r2SCAN predicts that an O vacancy adjacent to the Si(001)/SiO2 interface in model 3 (0.9 Å into the Si from interface 1, total charge 0, reaction: Si-Si + H2O → Si-OH + H-Si) (remark: one path at one site in one model; the bonds that change differ from those named; the reactants have a lower arrangement; not checked against measurements) has an initial-state energy relative to the isolated neutral site and gas-phase H2O of -0.09 eV.
r2SCAN predicts that an In atom (bonded to 5 O; 3.49 Å from the defect) at interstitial H (charge -1; as H on metal; nearest metals Zn at 1.7 Å, Zn at 1.7 Å, Ga at 2.6 Å, Ga at 3.1 Å and In at 3.3 Å) in amorphous In-Ga-Zn-O (In:Ga:Zn = 1:4:1) (remark: not checked against measurements; a learned potential made the glass; usually not the lowest form at this charge; without the cell's charged background, about 0.2 eV higher per unit of positive charge; with the core hole its sign may differ) has an In 1s BE shift (initial state only) vs. mean In BE of the defect-free film of 0.53 eV and an initial-state In 1s core-level shift (CLS) from the same atom's binding energy in the pristine structure of 0.23 eV.
PW6B95-D3(BJ)//ωB97X-D3(BJ) predicts that the reaction NiCl2 + CH3C(O)OH → Ni(CH3C(O)O)Cl + HCl in the gas phase (remark: the same calculation in ωB97M-V missed its lab check on transition metals' reaction enthalpies) has a molar reaction enthalpy ΔrH at T = 298 K of -3.8 kJ/mol.
PBEsol predicts that Pca2₁ ZrO2 with Y on 6.25% and V on 6.25% of the cation sites (stress-free, one quasi-random Zr28Y2V2O64 cell, lowest unconstrained path found for polarization reversal in 32 formula units) (remark: not checked against measurements; the path passes a structure below both polar states; its saddle is one of uniform reversal) has a polarization reversal barrier of 3.8 meV per formula unit.
RPBE on rescaled r²SCAN geometries gives hydrogen trapped by the silicon vacancy in CoSi2 (#225) (H next to 1 Si and 2 Co, including the vacancy's formation, H taken from H2 gas, removed Si referred to the pure element) (remark: not checked against measurements) a solution energy E_sol excluding zero-point energy of 2.20 eV and a ZPE-corrected solution energy (ZPE from r2SCAN) of 2.23 eV.
scalar-relativistic ωB97M-V predicts that an isolated pair of neutral Hf and Hg atoms (lowest electronic state found, relative to the separate atoms) (remark: not checked against measurements; lacks spin-orbit coupling, which matters here) has an interaction energy at a separation of 1.8 Å of 11.78 eV, an interaction energy at a separation of 2 Å of 5.266 eV, an interaction energy at a separation of 2.2 Å of 2.169 eV, an interaction energy at a separation of 2.4 Å of 0.734 eV, an interaction energy at a separation of 2.6 Å of 0.111 eV and an interaction energy at a separation of 2.8 Å of -0.126 eV.
LAK ΔSCF on r²SCAN geometries predicts that a Ga atom (neighbours O at 1.80, 1.81 and 1.93 Å; H at 1.65 Å; nearest metal Ga at 3.01 Å; 1.65 Å from the defect) at an O vacancy holding one H (charge +1; as H on metal; the missing O was bonded to 1 In, 2 Ga and 1 Zn; nearest metals Ga at 1.8 Å, Zn at 2.2 Å, In at 2.4 Å, Ga at 3.1 Å and Zn at 3.5 Å) in amorphous In-Ga-Zn-O (In:Ga:Zn = 2:3:1) (remark: not checked against measurements; a learned potential made the glass; includes a lasting rearrangement of the glass; without the cell's charged background, about 0.2 eV higher per unit of positive charge) has a Ga 2p BE shift vs. mean Ga BE of the defect-free film of 0.07 eV.
rev-vdW-DF2 on r²SCAN+rVV10 geometries gives the reaction Si-O + CH3OH → Si-OCH3 + H-O of one molecule with one Si-O bond in OSG network (SiCOH) of composition Si30C10O55H30 with a third as many CH3 groups as silicon atoms (at one 1.6 Å bond picked as typical, with the attacked Si bonded to 4 O, and the leaving O to 2 Si at an angle of 147° to the bond) (remark: the same calculation in r2SCAN+rVV10 missed its lab check on reaction energies; the glass is a bond-switching model) a reaction energy ΔE referenced to the isolated molecule and the bare glass, negative if favorable of 0.22 eV.
DD-PBE0 on HSE06 geometries gives a defect pair of substitutional hafnium on the gallium site and substitutional lithium on the gallium site (Hf_Ga–Li_Ga) in monoclinic Ga2O3 (charge 0, spin 1/2, on the Ga site with 6 O at a mean 2.00 Å and the Ga site with 6 O at a mean 2.00 Å, about C1 symmetry, nucleus: Ga with 4 O at 1.81 to 1.90 Å, 1.9 Å from the atom with the most spin) (remark: the isotropic part lacks core polarization) a Fermi contact term for ⁶⁹Ga of -85.1 MHz and a dipolar hyperfine coupling T(⁶⁹Ga) (A∥ = A_iso + 2T) of 2.36 MHz.
r²SCAN with half a core hole predicts that the O atom (of those within 4 Å) whose 1s level changes most at an O vacancy (charge +2) in amorphous gallium zinc oxide with an atomic Ga:Zn ratio of 1:1 (remark: such values missed their lab check; a learned potential made the glass; most sites include a lasting rearrangement of the glass) has a 1-standard-deviation spread in the center of gravity of the O K-edge absorption spectrum over 36 sites of 0.20 eV, a centre of gravity of the oxygen K-edge absorption spectrum in the range 528–548 eV (broadened by 1 eV, calibrated to the experimental ZnO peak), mean for the 12 sites with 2 Ga and 1 Zn nearest neighbours of 539.07 eV, a centre of gravity of the oxygen K-edge absorption spectrum in the range 528–548 eV (broadened by 1 eV, calibrated to the experimental ZnO peak), mean for the 3 sites with 2 Ga and 2 Zn nearest neighbours of 538.86 eV, a spectral center of mass of the oxygen K-edge XAS within 528–548 eV, after 1 eV broadening and alignment to the measured ZnO peak, mean over the 5 oxygen sites 3-fold coordinated by gallium of 538.96 eV, a centre of gravity of the oxygen K-edge absorption spectrum in the range 528–548 eV (broadened by 1 eV, calibrated to the experimental ZnO peak), mean for the 5 sites with 3 Ga and 1 Zn nearest neighbours of 539.16 eV and a centre of gravity of the oxygen K-edge absorption spectrum in the range 528–548 eV (broadened by 1 eV, calibrated to the experimental ZnO peak), mean for the 7 sites with 1 Ga and 2 Zn nearest neighbours of 539.02 eV.
r2SCAN gives a platinum interstitial defect (Pt_i) in trigonal YOF a nearest-neighbour distance dNN of Pt (neighbour: O), charge +4 of 2.07 Å, a nearest-neighbour distance dNN of Pt (neighbour: O), charge +3 of 2.08 Å, a nearest-neighbour distance dNN of Pt (neighbour: O), charge +2 of 2.07 Å and a nearest-neighbour distance dNN of Pt (neighbour: O), charge 0 of 2.07 Å.
r²SCAN ΔSCF predicts that a defect pair of substitutional chlorine on the oxygen site and substitutional silicon on the zirconium site (Cl_O–Si_Zr) in m-ZrO2 (charge -1, on the O site with 3 Zr at 2.05 to 2.16 Å, atom: Si with 3 O at 1.68 to 1.78 Å, part of the defect) (remark: such values missed their lab check; the frozen core may make Si's shifts 10 to 20% too large) has a ΔEB(Si 2p) relative to Si_Zr (q = 0) of -1.94 eV, an initial-state Si 2p binding-energy shift with respect to the Si_Zr defect with charge 0 of -1.36 eV and a final-state contribution to the Si 2p core-level shift relative to Si on the Zr site in charge state 0 of -0.58 eV.
r²SCAN-D4/SMD//B3LYP-D4 predicts that the aqueous cleavage of the Si-O bond of SiF3-OGa(OH)2(H2O) (a cluster model of a silicate of Ga) by OH⁻ (3 further explicit waters, etchant at 1 mol/L, associative path) (remark: this method missed its lab check; the vibrations don't confirm a saddle; includes the metal's uptake of water; the metal may hold too few waters; forms with a further bridge, which can be much lower, were left out) has a free energy of the fourth transition state (Si–O bond breaking with hydrogen transfer) with respect to the isolated reactants at 25 °C of -44.6 kJ/mol.
harmonic transition-state theory on r²SCAN+rVV10//rev-vdW-DF2 gives H loss from SiHI3* to give SiI3* and H* on the Si-terminated (210) facet of HfSi (axis convention b < c < a) (remark: the same calculation in rev-vdW-DF2 missed its lab check on barriers; it probably has a faster way to split; only an estimate, as no saddle converged; further bonds break past the saddle) a log10 of the reaction probability per incident gas molecule at 300 °C of 0.0.
HSE06//r²SCAN+rVV10 predicts that pristine rutile GeO2(110) after substitution of 2 Cl for each of 0.9 O/nm² (1.07 nm² cell) (remark: sensitive to the slab's thickness) has a modification-induced vacuum level shift, measured against the potential deep inside the slab of 0.01 eV.
r²SCAN+rVV10//rev-vdW-DF2 gives Ru(CH2CHCH2)2(cod) adsorbed on Ru(0001) precovered with 10.1 H per nm² (1.59 nm² cell, cod: 1,5-cyclooctadiene) (remark: the same calculation in rev-vdW-DF2 missed its lab check on clean surfaces; the search may have missed a lower arrangement of the layer) an adsorbate binding energy (negative = attractive) of -1.63 eV.
PBEsol on r²SCAN geometries gives diffusion of interstitial palladium in Ta (#229) (remark: not checked against measurements) a solution energy at the highest saddle point, relative to bulk Pd of 3.75 eV.
RPBE//rev-vdW-DF2 predicts that the reaction cyclo[CCCCHCH]* → CCHCHCC* on Si/Ti-terminated Ti5Si3(0001) (remark: not checked against measurements; the program warned about an electronic state) has a reaction energy with each species adsorbed separately of 0.93 eV.
r²SCAN+rVV10 predicts that Ge(100)-(2×1) passivated with one H per dimer atom, in which 3.1 H/nm² have been swapped for F (1.28 nm² cell) has a mean QTAIM (Bader) atomic charge of added F bonded to 1 Ge of -0.71 e and an average F-Ge distance for added F with 1 bonded Ge neighbors of 1.752 Å.
transition-state theory with Eckart tunneling on ωB97M-V//ωB97X-D3(BJ) gives the gas-phase ligand swap Hf(N(CH3)2)4 + BCl3 → Hf(N(CH3)2)3Cl + BCl2N(CH3)2 (remark: not checked against measurements; in ωB97M-V at 300 °C it's limited by collisions, so only an upper bound; overstated, as the saddle lies below the reactants) a log10 of the high-pressure-limit rate constant (cm³ molecule⁻¹ s⁻¹) at 100 °C of -9.6, a log10 of the high-pressure-limit rate constant (cm³ molecule⁻¹ s⁻¹) at 200 °C of -9.6, a log10 of the high-pressure-limit rate constant (cm³ molecule⁻¹ s⁻¹) at 300 °C of -9.5 and a log10 of the high-pressure-limit rate constant (cm³ molecule⁻¹ s⁻¹) at 400 °C of -9.5.
r²SCAN+rVV10 gives the band of the antisymmetric deformation of CH3 bonded to C (mixed with the scissor of CH2 bonded to C and N; 4 modes per cell) at the reacting site before the step O-SiH2(NEt2)* + H2O → O-SiH2(OH)* + HNEt2 (earlier: SiH2(NEt2)2 binds at O-H and loses NEt2 as HNEt2) on amorphous InGaZnO4 with a surface OH density of 6.9 nm⁻² (1.2 nm² cell) (remark: one small patch, and a learned potential made the glass) an assigned motion's contribution to the vibrational band of 77 %.
rev-vdW-DF2 gives fluorine transfer to the surface (MoF6* → MoF5* + F*) on Si-terminated Mo3Si(110) with an initial Si adatom density of 8.9 nm⁻² (1.35 nm² cell) (remark: this method missed its lab check on clean surfaces' barriers; further bonds break past the saddle) a forward barrier Ea,fwd, referenced to the adsorbed reactant of 0.25 eV, a TS energy vs. gas-phase reactant of -1.44 eV and a change in apparent activation energy relative to the clean surface, both measured from the gas phase of -0.02 eV.
PBEsol on rescaled r²SCAN geometries gives a free-standing (101) slab, 0.75 nm thick, of Al2Cu (#140) (12 atomic layers, both faces Al-terminated and cut 0.34 Å above the next Cu layer, with 4.3 O atoms/nm² adsorbed in an ordered layer on the top face, 300 K, current along [010]) (remark: not checked against measurements) a ballistic-limit G/W of 4.38 G₀/nm, a Sharvin conductance per unit area of 0.452 ×10¹⁵ S/m², a ballistic G/A as a fraction of the bulk value of 0.474, a relative conductivity σ/σ_bulk (constant-τ approximation, same τ for both) of 0.272 and a ballistic conductance ratio G/G_clean (same crystallographic direction) of 0.657.
HISS predicts that a near-interface V_O–Cl complex for a-Al2O3 on ZnO(11-20) (0.5 Å into the amorphous Al2O3 from interface 1) (remark: one site in one model; shallow levels aren't counted) has an equilibrium defect charge state across the full band gap of ZnO of 1 e.
r2SCAN predicts that AlN (#216) (in tension along [100], other stresses relaxed) (remark: past the first instability in r2SCAN) has a shortest Al–N bond length at peak stress among bonds present in the unstrained crystal of 2.17 Å and a maximum Al–N bond length at peak stress (bonds as defined in the unstrained crystal) of 2.17 Å.
PBEsol gives atomic Cl_ads on the (111) face of Al (#225) (unreconstructed, with the B step (close-packed, with a triangular microfacet), on the vicinal (332) surface with terraces 13.1 Å wide, one Cl per 8.5 Å of step, with Cl at the step, bonded to 1 Al of the step's edge) (remark: converged only to about 0.04 eV) a change in work function (Φ − Φ_clean) of 0.44 eV.
HSE06 gives a defect pair of substitutional copper on the zinc site and substitutional silicon on the zinc site (Cu_Zn–Si_Zn) in ZnO (charge +2, spin 1/2, about C1 symmetry, nucleus: O with 1 Cu at 1.89 Å and 3 Zn at 1.95 to 2.03 Å, 1.89 Å from the atom with the most spin) a ¹⁷O A-tensor eigenvalue of smallest magnitude of -2.33 MHz, a ¹⁷O A-tensor eigenvalue of intermediate magnitude of -2.96 MHz, a ¹⁷O HFC principal value Aii (greatest in magnitude) of -35.4 MHz and a core-polarization contribution to the ¹⁷O isotropic hyperfine coupling constant of 8.56 MHz.
LAK on r²SCAN geometries predicts that an H atom (of a hydroxyl; nearest O at 0.987 and 1.62 Å; its O has Ga at 1.85 Å (which has 4 O), Ga at 2.09 Å (5 O)) at interstitial H (charge +1; as a hydroxyl; nearest metals Ga at 2.3 Å, Ga at 2.4 Å, Ga at 2.6 Å, Zn at 2.6 Å and Zn at 3.0 Å) in amorphous Ga-Zn oxide (Ga:Zn = 2:1) (remark: such values missed their lab check, which had only other elements; a learned potential made the glass) has a nuclear quadrupole coupling constant C_Q of ²H of 0.217 MHz and a quadrupolar asymmetry of 0.15.
r²SCAN+rVV10 predicts that a single Cl atom on a pristine freestanding 1H-MoS2 monolayer (remark: r2SCAN+rVV10 missed the one such barrier measured; bonds of the sheet break open; new bonds form within the sheet; the atom probably desorbs more easily than it passes) has an energy barrier for passing through the sheet from the landing site of 7.90 eV.
DD-PBE0 on HSE06 geometries gives a defect pair of substitutional aluminum on the zirconium site and substitutional tungsten on the hafnium site (Al_Zr–W_Hf) in ordered Hf0.5Zr0.5O2 (#7) (polar orthorhombic phase, Hf and Zr in alternate (001) planes, charge -3, spin 1, about C1 symmetry, nucleus: O with 1 Al at 1.83 Å, 1 W at 2.09 Å and 1 Zr at 2.12 Å, 2.09 Å from the atom with the most spin) an isotropic hyperfine interaction with the oxygen-17 nucleus of -4.79 MHz, an anisotropic ¹⁷O hyperfine coupling constant b (A∥ = a + 2b) of -4.59 MHz and an atomic spin population (Voronoi partitioning) of 0.104 electrons.
PBEsol ΔSCF on r²SCAN+rVV10 geometries predicts that a C atom (bonded to O and Co, and to Ir of the surface; one of 2 alike) of intact adsorbed CoCp(CO)2 on Ir(111)-(2×2) with 0.25 ML of O in fcc sites (coverage 0.98 per nm²) (remark: its lab check passed, but had no case like this; at best metastable, as a reacted form is lower; a bond of the surface opens) has a binding energy of the C 1s photoemission line (zero at the Fermi level, calibrated using one measured line) of 285.91 eV.
HSE06 predicts that F_i near the a-Al2O3/a-InGaZn4O7 interface (7.0 Å into the amorphous InGaZn4O7 from interface 1, bonded to 1 In + 1 Zn at charge +1, bonded to 1 In + 1 Zn at charge -1) (remark: one site in one model; a metastable level; the glass itself may hold the carrier; this method missed its lab check; includes rebonding) has a vertical charge transition level above the VBM of amorphous InGaZn4O7 (charge 0 → -1) of 2.44 eV, a reorganisation energy released in charge state -1 after vertical charge transition from 0 of 1.55 eV and a mass-weighted displacement ΔQ between charge states 0 and -1 of 6.2 amu^½ Å.